| Crystal | Space group | System | Method | Remark | Specific surface energy [J/m2] |
|---|---|---|---|---|---|
| (001) Pt8Ni surface | I4/mmm | 7.7 Å film | optB88-vdW | doubtful: it includes the strain energy of another functional's geometry | 2.2 |